Computed values

r2SCAN on r2SCAN+rVV10 geometries gives a W atom (in Cl4W; bonded to 4 Cl, and to O of the surface) of the adsorbed product of the step O-H* + WCl5 → O-WCl4* + HCl on (101) surface of α-cristobalite SiO$_{2}$ with a single-silanol density of 4.9 nm⁻² (adsorbed at a surface density of 0.61 × 10¹⁴ per cm²) (remark: the product may have lower forms) a Bader effective charge of tungsten in the ground state of 2.35 e, a Bader charge on core-ionised W, counting the hole's positive charge of 2.12 e, a local spin magnetic moment on W in the ground state of 0.79 μ_B, a local spin moment of W in the presence of the core hole of 0.74 μ_B and an extra electrons in the adsorbate's Bader volumes with the core hole relative to the ground state (overestimate of charge transfer) of 0.32.
HISS predicts that self-trapped holes (a peroxide at charge +2) in amorphous Ga-Zn oxide (Ga:Zn = 2:1) (on atoms within a few Å of an O site at the top of the valence band, originally bonded to Ga at 1.85 Å, Zn at 1.91 Å, Zn at 1.94 Å) (remark: a learned potential made the glass; not checked against measurements, and a related check on crystals missed; a single hole may be bound too weakly; one site in one model) has a (+2/+1) double donor level below the conduction band of 2.62 eV, a (+1/0) donor level below the conduction band of 3.86 eV, a (+2/+1) double donor level above the valence band of 1.62 eV and a (+1/0) donor level above the valence band of 0.39 eV.
LAK on r2SCAN geometries predicts that an O atom (bonded to 2 Ga and 1 Zn; 2.56 Å from the defect) at an O vacancy holding two H (charge 0; as two H on metals; the missing O was bonded to 1 In and 2 Ga; nearest metals Ga at 2.1 Å, Ga at 2.4 Å, In at 2.5 Å, Ga at 2.9 Å and Ga at 3.3 Å) in a-InGaZnO (In:Ga:Zn = 1:4:1) (remark: such values missed their lab check; a learned potential made the glass) has a ¹⁷O QCC (C_Q) of 4.29 MHz.
DD-r2SCAN predicts that a Ge substitutional on Si next to a Si vacancy ($\mathrm{Ge_{Si}}$–$\mathrm{V_{Si}}$) in beta-silicon nitride [#176] (most favourable atomic arrangement for each defect charge) (remark: the supercell may bias an open shell's anisotropy; not checked against measurements) has a change in formation energy per unit tensile biaxial strain in the (001) plane for charge state -1 with the Fermi level at the valence band maximum of -5 meV/%, a strain sensitivity of the defect formation energy under [100] uniaxial tensile stress, signed minimum over orientations (q = -1, Fermi level at VBM) of -57 meV/% and a max. dE_f/dε over orientations (uniaxial stress ∥ [100], tensile ε > 0, q = -1, E$_{F}$ = E$_{VBM}$) of 107 meV/%.
r2SCAN on r2SCAN+rVV10 geometries predicts that a surface Si atom (bonded to 3 Si, and to N of the adsorbate; 0.4 Å below the adsorbate-free surface's top heavy atom) beside intact adsorbed HNEt2 on adsorbate-free Si(100) with buckled Si-Si dimers in a p(2×2) arrangement (adsorbed at a surface density of 0.85 × 10¹⁴ per cm²) has a Bader effective charge of silicon in the ground state of 0.30 e and a Bader charge on core-ionised Si, counting the hole's positive charge of -0.56 e.
r2SCAN+rVV10 predicts that the reaction O-H* + MoF6 → O-MoF5* + HF (with that O pulled off the surface) on a-HfO$_{2}$ with a surface OH coverage of 6.7 per nm² (lateral cell area: 1.19 nm²) (remark: this method missed its lab check on barriers; a higher saddle may lie on the way; a lower path may exist; includes a rearrangement of the surface; one patch of a glass that a learned potential made; other bonds change too) has an energy barrier with respect to the adsorbed state of 1.09 eV.
RPBE//rev-vdW-DF2 predicts that the reaction TiCpCl3* → TiCpCl2* + Cl* on Si-terminated C54-TiSi2(111) (remark: the reactant is unbound in this method, so this means little) has a reaction barrier measured from the adsorbed reactant of 1.07 eV.
r2SCAN predicts that an O atom (bonded to 1 Ga and 2 Zn; to 1 In, 1 Ga and 2 Zn without the defect; 2.63 Å from the defect) at an O vacancy (charge 0; the missing O was bonded to 1 Ga and 2 Zn; nearest metals Zn at 1.5 Å, Ga at 1.7 Å, Zn at 1.9 Å, Zn at 3.2 Å and Zn at 3.5 Å) in a-InGaZnO$_{4}$ (cooling rate 3 K/ps) (remark: such values missed their lab check; a learned potential made the glass) has a ¹⁷O QCC (C_Q) of 3.64 MHz and a quadrupolar asymmetry parameter η$_{Q}$ of 0.76.
r2SCAN predicts that an O atom (bonded to 3 In and 1 Zn at 1.94 to 2.28 Å) in a-InGaZnO (In:Ga:Zn = 4:2:3) (defect-free quenched configuration #2) (remark: such values missed their lab check; a learned potential made the glass) has a ¹⁷O QCC (C_Q) of -1.96 MHz and a quadrupolar asymmetry parameter η$_{Q}$ of 0.69.
transition-state theory on rev-vdW-DF2//r2SCAN+rVV10 predicts that the reaction Hf(NO3)4 → Hf(NO3)3* + NO3* on hydroxylated monoclinic ZrO$_{2}$ ($\bar{1}$11) surface with a bridging OH density of 4.5 nm⁻² (at a gas pressure of 10 Pa, in a 1.33 nm² simulation cell) (remark: this method missed its lab check on sticking probabilities; a higher saddle may lie on the way; includes a rearrangement of the surface; the adsorbed molecule has a nearly broken bond) has an activation energy for reaction out of the adsorbed state from the Arrhenius equation at 250 °C of 0.75 eV, a base-10 logarithm of the unimolecular rate constant from the adsorbed state in s⁻¹ at 250 °C of 6.6 and a log10(r$_{fwd}$ / s⁻¹) per site at 250 °C, reverse reaction neglected of 4.0.
r2SCAN predicts that an interstitial H atom ($\mathrm{H_{i}}$) in ruthenium monosilicide [#221] (H at its preferred site, with 2 Ru and 2 Si in its coordination shell) has a nearest H–Ru separation of 1.68 Å, a nearest H–Si separation of 1.82 Å and a distance from H to the nearest ideal Ru lattice site of 1.61 Å.
ωB97M-V/SMD//B3LYP-D4 with no outer waters predicts that aqueous-phase [CeF(OH)(H$_{2}$O)$_{6}$]2+ (square antiprismatic, singlet) has a HOMO eigenvalue of -11.699 eV, a LUMO energy (may be a diffuse state) of -1.877 eV, a solvation energy from a continuum solvent model of -1019.5 kJ mol⁻¹ and a dipole moment (origin at the center of mass) of 17.94 D.